TaCl5 adsorbed on amorphous Si3N4 with 4.3 NH2 and 4.3 NH per nm², molecular adsorbate, areal density 0.86 nm⁻² by r2SCAN+rVV10 (remark: not checked against measurements; one small patch, and a learned potential made the glass; the surface is metastable, as it has a lower form; a bond of the surface opens) → adsorption energy E_ads (negative = exothermic) -1.99 eV
InGaZnO4 (amorphous), O atom (of a hydroxyl; neighbours Ga at 1.92 Å (which has 5 O), Zn at 1.98 Å (5 O); H at 0.983 Å; 0.98 Å from the defect) at interstitial H (charge -1; as a hydroxyl; nearest metals Ga at 2.4 Å, Ga at 2.4 Å, Zn at 2.6 Å, Zn at 3.1 Å and Zn at 3.1 Å) by LAK on r2SCAN geometries (remark: such values missed their lab check; a learned potential made the glass; metals trap two of the electrons, and in HSE06 such forms are almost never as stable as charge +1; includes a lasting rearrangement of the glass) → C_Q(¹⁷O) -5.30 MHz, quadrupolar asymmetry parameter ηQ 0.46
otherwise H-covered Ge(110), reaction SiHCl3(g) → SiCl3* + H* (dissociative adsorption) at two bonded surface atoms (bare Ge and bare Ge), 1.36 nm² cell by r2SCAN+rVV10 → Si-Ge bond length of the newly formed bond in the product 2.42 Å, H-Ge bond length of the newly formed bond in the product 1.54 Å
monoclinic HfO2 in P21/c, Al on Hf's site next to interstitial H, charge -1, spin 1/2, about C1 symmetry, nucleus: Hf with 7 O at 2.05 to 2.36 Å and 1 H at 2.56 Å, with the most spin by r2SCAN on HSE06 geometries (remark: hardly checked against measurements for such a metal; this charge is never the stable one; the orbital term is left out, and may be large; the isotropic part lacks core polarization) → isotropic component of the ¹⁷⁷Hf hyperfine tensor -19.5 MHz, ¹⁷⁷Hf anisotropic hyperfine parameter b (A∥ = a + 2b) 5.00 MHz
the gas-phase dissociative ionization e⁻ + BMe2(OCH2CF3) → BMe2 + OCH2CF3⁺ (rearranged) + 2 e⁻ by r2SCAN-D4//ωB97X-D3(BJ) (remark: not checked against measurements) → thermochemical threshold at 0 K 13.50 eV
CH2C(C)C_ads on ruthenium (0001) by rev-vdW-DF2 → net adsorbate charge (Bader partitioning of the electron density) -1.06 e, work function change upon adsorption at one adsorbate per 1.02 nm² -0.20 eV, highest adsorbate normal-mode frequency (harmonic approximation) 3035 cm^-1
diamond cubic Si, Sn–Si defect pair (Sn_Si–Si_i), spin magnetic moments of 1 and 0 μB in charge states +1 and 0, respectively, metastable in charge state +1 by HSE06 (remark: one charge is never the lowest (negative U); it has rearranged away from the named sites; the pair isn't bound at some charges; one vibration describes it poorly; from an extrapolated curve; such barriers missed their lab check, and real ones can be far lower) → classical activation energy for hole capture at charge 0, from the CC diagram 0.10 eV
α-cristobalite SiO2(101) surface with 4.9 single silanols/nm², etch step (*O)3Si(NH2) + HCl(g) → (*O)3SiCl + NH3(g) (HCl replacing NH2), 1.63 nm² supercell by HSE06-D3(BJ)//r2SCAN+rVV10 (remark: not checked against measurements) → net energy change from isolated reactants to isolated products -0.22 eV, reaction energy before product desorption (relative to isolated reactants) -0.44 eV, energy required to desorb the volatile reaction product 0.21 eV
surface reaction TiF4(ads) + AlI3(ads) → AlFI3(ads) + TiF3(ads) on Al-terminated Al3Ti(110) by harmonic transition-state theory on r2SCAN+rVV10//rev-vdW-DF2 (remark: the same calculation in rev-vdW-DF2 missed its lab check on barriers; may include the slab's own magnetism; only an estimate, as no saddle converged; further bonds break past the saddle) → base-10 logarithm of the per-site reverse rate constant in s⁻¹ at 300 °C and unit coverages 1.4
a-In–Ga–Zn–O with cation ratio In:Ga:Zn = 2:1:3, O atom (bonded to 1 In, 1 Ga and 1 Zn; 3.57 Å from the defect) at an O vacancy (charge +2; the missing O was bonded to 2 In and 2 Zn; nearest metals Zn at 2.5 Å, Zn at 2.5 Å, In at 2.5 Å, In at 3.0 Å and Zn at 3.1 Å) by r2SCAN (remark: such values missed their lab check; a learned potential made the glass) → C_Q(¹⁷O) 4.78 MHz, quadrupolar asymmetry parameter ηQ 0.51
a-In–Ga–Zn–O with cation ratio In:Ga:Zn = 1:1:2, In atom (bonded to 5 O and 1 H; to 6 O without the defect; 2.28 Å from the defect) at an O vacancy holding one H (charge +1; as H on metal; the missing O was bonded to 1 In, 1 Ga and 2 Zn; nearest metals Zn at 1.9 Å, Zn at 1.9 Å, In at 2.3 Å, Ga at 2.9 Å and Ga at 3.6 Å) by r2SCAN (remark: not checked against measurements; a learned potential made the glass; without the cell's charged background, about 0.2 eV higher per unit of positive charge; with the core hole its sign may differ) → In 1s BE shift (initial state only) vs. mean In BE of the defect-free film 0.22 eV, ΔEB(In 1s, initial state) with respect to the same site in the defect-free cell 0.45 eV
the gas-phase oxidative addition PtCl2(CO) + N2H4 → Pt(NH2)2Cl2(CO) by transition-state theory with Eckart tunneling on PBE0-D3(BJ)//ωB97X-D3(BJ) (remark: the same calculation in ωB97M-V missed its lab check on rates; spin-contaminated; may be far slower at low pressure; the pair may be trapped as a complex) → log₁₀[k∞(100 °C)/(cm³ molec⁻¹ s⁻¹)] -22.0, log₁₀[k∞(200 °C)/(cm³ molec⁻¹ s⁻¹)] -20.4, log₁₀[k∞(300 °C)/(cm³ molec⁻¹ s⁻¹)] -19.3, log₁₀[k∞(400 °C)/(cm³ molec⁻¹ s⁻¹)] -18.5
loss of one I atom from adsorbed Al(CH3)I to the Mo(110) surface, leaving Al(CH3)* and I* by harmonic transition-state theory on rev-vdW-DF2 (remark: this method missed its lab check on barriers; an earlier saddle may be higher) → base-10 logarithm of the per-site reverse rate constant in s⁻¹ at 300 °C and unit coverages 9.9
In2O3 (amorphous), O atom (neighbours In at 2.12 Å (which has 5 O), In at 2.22 Å (5 O), In at 2.24 Å (5 O), In at 2.50 Å (6 O); 3.56 Å from the defect) at an O vacancy holding one H (charge 0; as H on metal; the missing O was bonded to 3 In; nearest metals In at 2.1 Å, In at 2.5 Å, In at 2.5 Å, In at 3.3 Å and In at 3.6 Å) by LAK on r2SCAN geometries (remark: a learned potential made the glass; it may ionize in a larger cell; this form is never the stable one in HSE06) → s-orbital spin population in the atom's PAW sphere 0.005 electrons, np↑ − np↓ within the atomic PAW sphere 0.053 electrons
ReNbSi in P-62m, after r2SCAN structural relaxation by LAK → vF (Fermi-surface average) 3.11 ×10⁵ m/s
the aqueous reaction HCl + Si(OH)3(NHSiH3) → SiH3(NH2) + SiCl(OH)3, undissociated molecules at 1 mol/L in pure water, no explicit solvent by r2SCAN-D4/SMD//B3LYP-D4 (remark: checked against only a few measurements) → G(products) − G(reactants) at 25 °C -31.1 kJ mol⁻¹